Simulation summary

1. pristine Cu(110), surface Cu atom (bonded to 7 Cu, and to C of the adsorbate; 0.1 Å above the adsorbate-free surface's top heavy atom; Cu-Cu 2.46 to 2.54 Å, Cu-adsorbate C 2.08 Å) beside the adsorbed product of the step CoCp(CO)2 → Co(C5H5)(CO)* + CO*, θ = 0.93 nm⁻²: PBEsol ΔSCF on r2SCAN+rVV10 geometries (remark: its lab check passed, but had no case like this; the product may have lower forms) Cu 2p3/2 core-level binding energy relative to EF (calibrated against one experimental peak) 932.79 eV, Cu 2p3/2 core-level shift with respect to the substrate line -0.02 eV
2. InGaZnO4 (R3m) with Ta on 4% of the Ga sites (4.9×10²⁰ cm⁻³), crystal with Ga and Zn in separate layers, periodic array of neutral dopants, at the undoped r2SCAN lattice, no spin-orbit coupling: TASK on r2SCAN geometries (remark: not checked against measurements) Fermi level relative to the conduction band minimum in the rigid-band model of the undoped host with the same number of electrons 1.051 eV, rigid-band density of states at the Fermi level of the undoped host at the same electron concentration 1.7e+21 per eV per cm³
3. SiMe3Cl adsorbed on zinc-blende ZnS(110), with one H2S for each top Zn, a third of them split into SH and H, not dissociated, surface concentration 0.82E14 cm-2: r2SCAN+rVV10 q_ads (Bader, net) 0.00 e, change in vacuum level on adsorption -0.51 eV
4. INT2 on the aqueous-phase pathway for Si–N bond breaking by HF in the Si(NH2)2(OH)-NHSiH3 cluster model of silicon nitride, 2 further explicit waters, etchant at 1 mol/L, associative path; at this point: adduct: B3LYP-D4/C-PCM d(Si–N) for the bond to the leaving group 1.731 angstrom
5. alpha-cristobalite SiO2 (101) surface carrying 4.9 × 10¹⁴ single silanols/cm², band of the O-H stretch of hydrogen-bonded OH bonded to Si (the 4th highest in wavenumber of 4 such; one mode per cell) at the reacting site before the step Si-O-H* + HfCl4 → Si-O-HfCl3* + HCl (earlier: SiCl4 binds at O-H and loses Cl as HCl, then H2O replaces the grafted group's Cl with OH, releasing HCl (three times)), supercell cross-section 1.6 nm²: r2SCAN+rVV10 mean bond distance of the stretching bonds 0.980 angstrom, Cartesian interatomic force constant along the bond 40.8 eV/Å², hydrogen-to-oxygen distance in the hydrogen bond 1.76 angstrom
6. heavily doped Si (Fd-3m) with Be substituting for 0.781% of the host atoms (3.9×10²⁰ cm⁻³), without spin-orbit coupling, periodic arrangement of neutral dopant atoms, undoped bulk r2SCAN cell dimensions: TASK on r2SCAN geometries (remark: not checked against measurements; the mass is rough, as the band is strongly mixed) band velocity at the Fermi surface normalized to the undoped band's (corrected for the dopant array's band folding) 0.91
7. alpha-quartz GeO2 (P3121), vacancy of O, net spin 0 μB at charge +2 and 1 μB at charge +1: hybrid DFT (HSE06) (remark: one charge is never the lowest (negative U)) ε(1+/2+) − Ev 3.22 eV, Ec − ε(1+/2+) 2.37 eV
8. Mg diffusion along the Σ3 (111)[1-10] symmetric tilt grain boundary in fcc Al: RPBE (remark: the same calculation in r2SCAN missed its lab check) relative energy of substitutional Mg, referenced to the most stable Mg state there 0.00 eV, excess energy of the Mg_Al–V_Al defect complex over the most favorable Mg state there 0.55 eV
9. gaseous GaMe2(vinyl), name: dimethyl(vinyl)gallium: G0W0@ωB97X-D3(BJ)//ωB97X-D3(BJ) (remark: not checked against measurements) binding energy of occupied level 2, counted from the highest, with levels of like energy grouped 10.2 eV, binding energy of occupied level 3, counted from the highest, with levels of like energy grouped 13.1 eV, binding energy of occupied level 4, counted from the highest, with levels of like energy grouped 13.7 eV, binding energy of occupied level 5, counted from the highest, with levels of like energy grouped 14.0 eV, binding energy of occupied level 6, counted from the highest, with levels of like energy grouped 14.2 eV, binding energy of occupied level 7, counted from the highest, with levels of like energy grouped 15.6 eV
10. Al_6 cluster on the bare buckled-dimer Si(100) surface in its p(2×2) cell, most stable structure located, not reacted with the substrate: HSE06+D3(BJ)//r2SCAN+rVV10 (remark: the same calculation in r2SCAN+rVV10 missed its lab check; the flat form isn't level) fragmentation energy into adsorbed clusters of 4 and 2 atoms -0.18 eV
11. initially bare TiN(100), then modified (added O: 8.4 per nm²), recoil ejection of Ti from the surface, kick along the outward normal to the Ti atom, which has 1 Ti-N and 4 Ti-O bonds to the surface and lies 0.25 Å below the highest atom, 0.71 nm² cell at 0 K, one trajectory after a recoil of 19.31 eV: r2SCAN molecular dynamics local magnetic moment in the atomic spheres of the Ti at 62.88 fs 2.17 Bohr magnetons, local magnetic moment in the atomic spheres of the Ti at 79.63 fs 2.30 Bohr magnetons, local magnetic moment in the atomic spheres of the Ti at 96.47 fs 2.32 Bohr magnetons, local magnetic moment in the atomic spheres of the Ti at 116.12 fs 2.39 Bohr magnetons
12. Pd2Al3 (No. 164), freestanding nanowire (growth direction [10-10], diameter 0.44 nm), wire stoichiometry Al4Pd3, 7 atoms in the 1D unit cell: PBEsol on rescaled r2SCAN geometries (remark: this method missed its lab check on elements' work functions; partly reconstructed from the ideal cut; run without spin, though it may be magnetic) electron work function 3.82 eV
13. amorphous Ga-Zn oxide (Ga:Zn = 1:2), Ga atom (bonded to 4 O at 1.83 to 1.87 Å), defect-free, quenched sample 6: LAK on r2SCAN geometries (remark: such values missed their lab check; a learned potential made the glass) ⁷¹Ga quadrupolar coupling constant C_Q 14.8 MHz
14. 2H-WSe2, oxygen-niobium pair (O(Se)–Nb(W)), 2H polytype, at the measured lattice, charge -1, Cs symmetry, local vibrational mode: the 2nd highest of 5: RPBE mode frequency (harmonic) 477 cm⁻¹
15. hydroxylated α-Al2O3(0001), with 15.3 bridging OH per nm², N atom (in a molecule with no bond to the surface; bonded to 2 N; accepting an H bond from O) of intact adsorbed benzotriazole, coverage 0.73 per nm²: r2SCAN on r2SCAN+rVV10 geometries initial-state Bader charge of N (no core hole) -0.08 e, atoms-in-molecules (AIM) charge on N with the core vacancy present and its charge counted -0.36 e, extra electrons in the adsorbate's Bader volumes with the core hole relative to the ground state (overestimate of charge transfer) 0.10
16. β-SiC, platinum dopant on a silicon site, 3C polytype, charge 0, spin 1, about Cs symmetry, nucleus: C with 4 Si at 1.88 to 1.89 Å, 4.78 Å from the atom with the most spin, mean of 4 alike: PBEsol on HSE06 geometries (remark: the ground state is unsure) ¹³C Fermi contact term a 11.0 MHz, ¹³C anisotropic hyperfine parameter b (A∥ = a + 2b) 1.41 MHz, Voronoi spin population of the atom 0.028 electrons
17. amorphous indium gallium zinc oxide with an atomic ratio of In:Ga:Zn = 3:2:1, O atom (bonded to 1 In, 1 Ga and 1 Zn; 2.31 Å from the defect) at an O vacancy holding two H (charge +2; as one H on metal and a hydroxyl; the missing O was bonded to 2 In and 1 Ga; nearest metals In at 2.0 Å, In at 2.1 Å, Ga at 2.8 Å, Ga at 3.0 Å and Ga at 3.4 Å): DFT (r2SCAN) (remark: such values missed their lab check; a learned potential made the glass; the sign means little, as η is near 1) ¹⁷O quadrupole coupling C_Q (eQV_zz/h) 5.00 MHz, ηQ 0.99
18. amorphous ternary oxide containing indium and zinc in a mole ratio of 1 to 1, In atom (bonded to 5 O; 3.02 Å from the defect) at interstitial H (charge +1; as a hydroxyl; nearest metals Zn at 2.5 Å, Zn at 2.5 Å, In at 2.7 Å, In at 3.0 Å and In at 3.0 Å): DFT (r2SCAN) (remark: not checked against measurements; a learned potential made the glass; without the cell's charged background, about 0.2 eV higher per unit of positive charge; with the core hole its sign may differ) ΔEB(In 1s, initial state) with respect to the pristine-film In average 0.01 eV, initial-state In 1s core-level binding energy shift relative to the same atom in the defect-free structure 0.10 eV
19. a-InGaZnO4, O atom (bonded to 3 In and 1 Ga; 3.69 Å from the defect) at an O vacancy holding one H (charge -1; as H on metal; the missing O was bonded to 1 In and 2 Ga; nearest metals Ga at 1.7 Å, Ga at 1.8 Å, In at 2.4 Å, Zn at 2.8 Å and Zn at 3.2 Å): DFT (r2SCAN) (remark: not checked against measurements; a learned potential made the glass; metals trap two of the electrons, and in HSE06 such forms are almost never as stable as charge +1; without the cell's charged background, about 0.2 eV higher per unit of positive charge; with the core hole its sign may differ) ΔEB(O 1s, initial state) with respect to the pristine-film O average -0.06 eV, initial-state O 1s core-level binding energy shift relative to the same atom in the defect-free structure 0.31 eV
20. SiH3CH3_ad on the CoSi(100) facet terminated by both Co and Si and already bearing PF3 at a surface density of 4.3 nm⁻², cell cross-section 1.17 nm^2: r2SCAN+rVV10//rev-vdW-DF2 (remark: the same calculation in rev-vdW-DF2 missed its lab check on clean surfaces; the slab's lower magnetic state isn't used) Ead (negative = bound) -1.31 eV
21. bare hexagonal La2O3(0001), ordered monolayer of the amine C8H19N (R-NH2 → RNH2*, R = octyl), 4.99 molecules per nm², 2 per cell: BEEF-vdW on rev-vdW-DF2 geometries (remark: not checked against measurements) per-molecule reaction energy ΔEr (from the uncoated surface and gaseous reactant, ΔEr < 0 favorable) -0.38 eV
22. amorphous ternary oxide containing indium and gallium in a mole ratio of 2 to 1, O atom (bonded to 4 In; 3.20 Å from the defect) at interstitial H (charge +1; as a hydroxyl; nearest metals Ga at 2.6 Å, In at 2.7 Å, In at 2.8 Å, In at 2.8 Å and Ga at 3.1 Å): DFT (r2SCAN) (remark: not checked against measurements; a learned potential made the glass; without the cell's charged background, about 0.2 eV higher per unit of positive charge; with the core hole its sign may differ) ΔEB(O 1s, initial state) with respect to the pristine-film O average 0.04 eV, initial-state O 1s core-level binding energy shift relative to the same atom in the defect-free structure 0.08 eV
23. amorphous ternary oxide containing indium and zinc in a mole ratio of 1 to 5, O atom (bonded to 2 In and 2 Zn at 1.90 to 2.18 Å), pristine, quenched model 5: LAK on r2SCAN geometries (remark: such values missed their lab check; a learned potential made the glass) ¹⁷O quadrupole coupling C_Q (eQV_zz/h) -2.46 MHz
24. dangling bond of Ge3≡Ge• type near the Ge(001)/GeO2 interface, 1.5 Å into the Ge from interface 2, total charge 0, reaction: Ge• + H2 → Ge-H + H: DFT (r2SCAN) (remark: one path at one site in one model; not checked against measurements) ΔE_rxn (separated reactants → separated products) 1.57 eV